SnCdSSe, two-dimensional (2D) nanosheet by PBEsol => formation energy -0.3 eV per atom
SnSiC2 in P3m1 by PBEsol => formation energy 0.4 eV per atom
In2B4N3P3 in Amm2, No. 38 by PET-OMat-S (machine-learned potential) (remark: doubtful: it includes the strain energy of another functional's geometry) => formation energy 0.1 eV per atom
Sc5YN6 in C2/m, No. 12 by MACE-MPA-0 (machine-learned potential) => formation energy -1.9 eV per atom
ZnSnN2 (zinc tin nitride) in P-6m2, No. 187 by MACE-MPA-0 (machine-learned potential) (remark: doubtful: it includes the strain energy of another functional's geometry) => formation energy 0.7 eV per atom
HfTiSi2 in Cmmm, No. 65 by PBE => formation energy -0.5 eV per atom
CdBiS2Br in C2/m, No. 12 by PBE+D3(BJ) (remark: doubtful: it includes the strain energy of another functional's geometry) => formation energy -0.7 eV per atom
LaYAl2S6 in R32 by vdW-DF-cx => formation energy -1.8 eV per atom
TiWPtCu in P4mm, No. 99 by PBEsol => formation energy -0.2 eV per atom
WSTe in R3m, No. 160 by r2SCAN+rVV10 (remark: doubtful: it includes the strain energy of another functional's geometry) => formation energy -0.5 eV per atom
CuScAsCl in R3m, No. 160 by PBE+D3(BJ) => formation energy -0.7 eV per atom
Pd3Ni5Ge2Si2 in P3m1 by PET-OMat-S (machine-learned potential) => formation energy -0.4 eV per atom
BaLa2Cu2O6 in I4/mmm, No. 139 by revTPSS (remark: doubtful: it includes the strain energy of another functional's geometry) => formation energy -2.2 eV per atom
Ba2TiRuO6 in Pmm2, No. 25 by LDA => formation energy -3.0 eV per atom
InAlSb2 in P-4m2 by WC => formation energy -0.1 eV per atom
LaBiAl2O6 in R32, No. 155 by PBEsol => formation energy -2.8 eV per atom
cubic barium tin oxide in Pm-3m, No. 221, relaxed from R3m by TPSS (remark: doubtful: it includes the strain energy of another functional's geometry) => formation energy -2.3 eV per atom
ZrMoTi2O8 in C222, No. 21 by PBE => formation energy -2.8 eV per atom
Ba2ZrTe4 in I4/mmm, No. 139 by r2SCAN (remark: doubtful: it includes the strain energy of another functional's geometry) => formation energy -1.6 eV per atom
Ti3VSi2Ge2 in Pmmm by r2SCAN => formation energy -0.4 eV per atom
Na3ScF2I4 in I4/mmm, No. 139 by PET-MAD-S 1.6 (machine-learned potential) => formation energy -2.1 eV per atom
Fe2CoNi3B6 in Amm2 by SevenNet-0 (machine-learned potential) => formation energy -0.3 eV per atom
elpasolite Rb2NaCrF6 by PBE+U => formation energy -3.1 eV per atom
MoAl2B2 in Imm2, No. 44 by MACE-MPA-0 (machine-learned potential) => formation energy 0.0 eV per atom